{"formula": "alpha-quartz O2Si", "case": "Tc_Si center, charge +2, spin 1/2, about C2 symmetry, nucleus: O with 2 Si at 1.58 to 1.63 Å, 4.1 Å from the atom with the most spin, mean of 2 alike", "xc": "HSE06", "isotropic ¹⁷O hyperfine constant A_iso [MHz]": -0.87, "oxygen-17 anisotropic hyperfine constant b, defined by A∥ = a + 2b [MHz]": -0.88, "e²qQ/h for ¹⁷O [MHz]": -5.53, "quadrupole asymmetry parameter": 0.19, "local spin population from Voronoi analysis [electrons]": 0.004, "local p-channel spin population (PAW-sphere projection) [electrons]": 0.003}
{"formula": "m-HfO2", "case": "Fe_Hf center, charge -1, spin 5/2, about C1 symmetry, nucleus: O with 3 Hf at 2.13 to 2.24 Å and 1 Fe at 2.17 Å, 2.17 Å from the atom with the most spin", "xc": "PBEsol on HSE06 geometries", "isotropic ¹⁷O hyperfine constant A_iso [MHz]": -8.60, "oxygen-17 anisotropic hyperfine constant b, defined by A∥ = a + 2b [MHz]": -2.25, "e²qQ/h for ¹⁷O [MHz]": -1.16, "local spin population from Voronoi analysis [electrons]": 0.092}